Calculated properties

Crystal, Symmetry, Case, Theory, Remark, Result
initially clean Cu(111) after adsorption of 9.1 S atoms per nm², -, "reaction H2S(g) → S(surface) + H2(g), 0.66 nm^2 surface supercell", r²SCAN+rVV10, "this method missed its lab check; a rebuilt layer, which a real surface needn't reach", mean reaction energy (from zero up to this coverage) -1.04 eV
diamond cubic elemental silicon, No. 227, "Zn substitutional complexed with a C substitutional, spin state with total moment 2 μB for defect charge 0 and 1 μB for defect charge -1", HISS, the spin is unsure; this method missed its lab check, transition level above valence band (0/-1) 0.51 eV; transition level below conduction band (0/-1) 0.92 eV
methylated a-SiO₂ (SiOCH model) with 2.8 Si-CH₃ and 1.4 OH per nm², -, "reaction O-H* + MoO2Cl2 → O-MoO2Cl* + HCl at a full inhibitor layer of butylphosphonic acid (bound by BuPO3H2 + OH* → PC4H10O3* + H2O; 0.7 per nm²), simulation cell cross-section 1.45 nm²", HSE06-D3(BJ)//r²SCAN+rVV10, not checked against measurements; an unconfirmed saddle; one patch of a glass that a learned potential made; the slab may have a lower form, transition-state energy (relative to the separated reactants) 0.51 eV; activation barrier (from the adsorbed state) 1.60 eV
gas-phase dissociation TaF5(SMe2)⁻ → TaF5⁻ + Me2S, -, -, ωB97M-V//ωB97X-D3(BJ), not checked against measurements, dissociation energy at 0 K 0.54 eV